Crystal; Space group; System; Method; Remark; Result
trigonal AlSiS3; #162; -; HSE06+D3; -; mean atomic volume 19.8 Å^3/atom
tetragonal CuRh3; #139; -; PBEsol; -; "C33 357.4 GPa; C44 140.6 GPa; Hill-averaged Poisson ratio 0.312; longitudinal sound speed in the polycrystalline material 5.857 km s⁻¹; aggregate shear-wave velocity V_S 3.059 km s⁻¹; Debye temperature (elastic) 432.4 K"
HfRe3S4Te4; R3m; -; HSE06; -; DOS near E_F (about ±0.4 eV) 0.314 states/eV per atom
(10-10)-oriented hexagonal GaCu3Au3 surface; #176; 12.5 Å thick film; r2SCAN; -; "mean distance to the closest neighbouring atom 2.535 angstrom; film thickness (nucleus to nucleus) 11.53 angstrom; minimum interatomic distance 2.438 angstrom"
InGa5Al2N8; P3m1; neutral N vacancy (site 3 of 8), 48-atom cell, from the pure elements; MACE-MPA-0 (machine-learned potential); -; E_f 3.39 eV
tetragonal Rh12Pt2Co; #87; -; HSE12s; -; calculated band gap 0.00 eV
monoclinic SnPbSr2O6; #14; neutral Pb-on-Sn antisite, periodic cell with 40 atoms; r2SCAN; -; "calculated largest spacing between adjacent energy levels near the Fermi level 1.436 eV; calculated HOMO-LUMO gap 1.436 eV"
monoclinic Cd2MgSTeSe; #15; -; TASK; doubtful; orientationally averaged effective hole mass (harmonic average) 0.432 m0
Mn2SCl2; C2/m; -; PBEsol+SOC; -; "max. atomic spin moment m_s 4.275 μ_B; magnitude of the largest atomic orbital magnetic moment 0.004 μ_B"
(10-10)-oriented hexagonal TlBaSb surface; #186; 8.4 Å thick film; r2SCAN; doubtful: it includes the strain energy of another functional's geometry; E_surf 0.68 J/m2
(110)-oriented fcc RuH surface; -; 7.0 Å thick film; r2SCAN+SOC; -; vacuum work function 4.32 eV
monoclinic SnH2F2; #4; Ga substitutional on Sn, substitution level 1/6; HSE06+D3(BJ); doubtful: differences from other cells or methods may come from unequal k-meshes, smearings or other settings; max. atomic spin moment m_s 0.216 μ_B